Computed values

Ta<sub>2</sub>Fe<sub>3</sub>Co in R-3m, 120° magnetically ordered state by LDA -> DOS near E<sub>F</sub> (about ±0.2 eV) 1.509 states/eV per atom, maximum spin magnetic moment on a single atom 0.170 μB, energy difference E − E(ferromagnetic start) 24.19 meV per Fe atom
TaRh<sub>2</sub> in Immm by AM05 -> DOS near E<sub>F</sub> (about ±0.2 eV) 1.123 states/eV per atom, Fermi-surface average of v<sub>F</sub> 3.037 10⁵ m/s
RuIrCu<sub>2</sub>Al<sub>2</sub> in Fmm2 by vdW-DF -> DOS near E<sub>F</sub> (about ±0.2 eV) 0.507 states/eV per atom
CeIr3B in Pm-3m, -0.8% biaxial strain in the (001) plane by r2SCAN -> DOS near E<sub>F</sub> (about ±0.2 eV) 1.102 states/eV per atom, spin polarisation near the Fermi level 74.32 %, maximum spin magnetic moment on a single atom 0.397 μB
Cr<sub>3</sub>Al<sub>2</sub>B<sub>2</sub> in Cmmm, +1% biaxial strain parallel to (001) by r2SCAN (remark: not the ground state) -> DOS near E<sub>F</sub> (about ±0.2 eV) 0.360 states/eV per atom, spin polarisation near the Fermi level -60.24 %, maximum spin magnetic moment on a single atom 2.646 μB, strain energy 2.627 meV/atom, mean in-plane stress σ<sub>∥</sub> (positive = tensile) 3.986 GPa
Rb<sub>2</sub>VBr<sub>5</sub> in I4mm, uniaxial strain ε = -2.4% along [001] by mBEEF (remark: doubtful: the average over energy may be far from the value at the Fermi level itself, and can even change the other way) -> DOS near E<sub>F</sub> (about ±0.2 eV) 0.696 states/eV per atom
Hf<sub>3</sub>Pt<sub>4</sub> in I4/mmm, keeping the Ta<sub>3</sub>Pt<sub>4</sub> lattice by PBEsol -> DOS near E<sub>F</sub> (about ±0.2 eV) 0.757 states/eV per atom
CuAl2-type AgIn<sub>2</sub>, uniaxial strain ε = -0.75% along [001] by HSE06 -> DOS near E<sub>F</sub> (about ±0.2 eV) 0.317 states/eV per atom
MgTaCo<sub>2</sub> in Fm-3m, keeping the MgTaRu<sub>2</sub> lattice by r2SCAN -> DOS near E<sub>F</sub> (about ±0.2 eV) 0.496 states/eV per atom, Fermi-surface average of v<sub>F</sub> 3.580 10⁵ m/s, spin polarisation near the Fermi level 36.27 %, modulus of rigidity (Hill average) 73.45 GPa, Hill Young's modulus E<sub>H</sub> 176.2 GPa, elastic stiffness constant C<sub>11</sub> 187.1 GPa
Lu<sub>5</sub>BiTe<sub>4</sub> in Immm by r2SCAN -> DOS near E<sub>F</sub> (about ±0.2 eV) 0.468 states/eV per atom
Cu<sub>6</sub>Se in R-3m by r2SCAN -> DOS near E<sub>F</sub> (about ±0.2 eV) 0.223 states/eV per atom
MnNi<sub>6</sub>Hg in P4/mmm by N12 -> DOS near E<sub>F</sub> (about ±0.2 eV) 1.202 states/eV per atom, spin polarisation near the Fermi level -26.44 %, maximum spin magnetic moment on a single atom 3.051 μB, magnetocrystalline anisotropy energy (positive for an easy axis) 0.000 meV/atom, magnetocrystalline anisotropy energy density (positive for an easy axis) -0.002 MJ/m³, m<sub>L</sub> (most magnetic element) 0.023 μB
Hf<sub>2</sub>VSe<sub>4</sub>Te<sub>2</sub> in C2/m, at 3 GPa by rev-vdW-DF2 -> DOS near E<sub>F</sub> (about ±0.2 eV) 0.521 states/eV per atom, spin polarisation near the Fermi level 60.30 %, maximum spin magnetic moment on a single atom 1.364 μB
Cu<sub>2</sub>AuSn in R3m, at 2.5 GPa by PBEsol -> DOS near E<sub>F</sub> (about ±0.2 eV) 0.239 states/eV per atom
BaMgAu in P-62m, uniaxial strain ε = +1.5% along [11-20] by PBEsol (remark: doubtful: the cells may differ in a second way, such as a distortion that only some of them made, so their differences needn't come from the stated change) -> DOS near E<sub>F</sub> (about ±0.2 eV) 0.758 states/eV per atom
NbPtS<sub>2</sub>Se<sub>2</sub> in Pm, at 1 GPa by LDA -> DOS near E<sub>F</sub> (about ±0.2 eV) 0.511 states/eV per atom